{"compound": "Hf7ZrO16", "space_group": "P1, No. 1", "method": "HSE06", "calculated energy gap [eV]": 5.93}
{"compound": "Cu3ZrO4", "space_group": "C2/m, No. 12", "method": "r2SCAN+U", "magnetic moment [μB per atom]": 0.00}
{"compound": "rhenium dioxide (ReO2)", "space_group": "Pbcn, No. 60", "method": "phonons alone in PBEsol, at 300 K, with spin-orbit coupling", "phonon-limited electrical resistivity at room temperature including spin-orbit coupling [μΩ-cm]": 24.15, "electronic mean free path ℓ at room temperature with spin–orbit interaction [nm]": 9.6}
{"compound": "ZnMnMo3O8", "space_group": "P63mc, No. 186", "method": "r2SCAN+U", "volume per atom [A^3/atom]": 11.3}
{"compound": "Ag2CdSiSeS3", "space_group": "Cm, No. 8", "method": "HSE06", "calculated min. direct gap [eV]": 1.99, "calculated band gap with SOC [eV]": 1.84, "crystallographic density Dx [g/cm^3]": 4.74, "energy relative to the most stable decomposition products [meV/atom]": 25}
{"compound": "Mg4Pd3CuGeSb3", "space_group": "R3m, No. 160", "method": "r2SCAN+rVV10", "width of the transparency window above the lowest plasmon [eV]": 0.00, "width of the spectral range with hyperbolic behavior [eV]": 0.00, "CIELAB chroma C*ab": 50, "CIELAB L*": 53, "CIE a*": 49, "b* color value (+ yellow, − blue)": -12}
{"compound": "Zr5NbN6", "space_group": "C2/m, No. 12", "method": "r2SCAN", "magnetic moment [μB per atom]": 0.00}
{"compound": "NdZrCrB6", "space_group": "Pbam", "method": "r2SCAN", "elastic shear modulus [GPa]": 208, "Young's modulus E [GPa]": 470}
{"compound": "InSb3O6", "space_group": "C2, No. 5", "method": "r2SCAN+rVV10", "volume per atom [A^3/atom]": 15.5}
{"compound": "brannerite-type zinc metavanadate", "method": "r2SCAN", "crystallographic density Dx [g/cm^3]": 4.36, "energy relative to the most stable decomposition products [meV/atom]": 5, "atomization energy per atom [eV per atom]": 5.43, "measured": "ZnV2O6 (C2): density = 4350 kg/m³, or 4.35 g/cm³"}
{"compound": "Nb6PtPb", "space_group": "Pm-3", "method": "r2SCAN", "calculated energy gap [eV]": 0.00}
{"compound": "Ba3SrZr4O12", "space_group": "Cmcm, No. 63", "method": "r2SCAN", "formation energy [eV per atom]": -3.59}
{"compound": "NiBe5", "space_group": "F-43m, No. 216", "method": "HSE06", "calculated energy gap [eV]": 0.00}
{"compound": "ScS2", "space_group": "C2/m", "method": "r2SCAN", "formation energy [eV per atom]": -1.76}
{"compound": "NdAl3(BO3)4", "space_group": "R32", "method": "HSE06", "remark": "4f levels left out", "calculated energy gap [eV]": 7.13}
{"compound": "Sn4Sb(0001) surface", "space_group": "P-3m1, No. 164", "method": "r2SCAN", "surface energy γ [J m-2]": 0.12}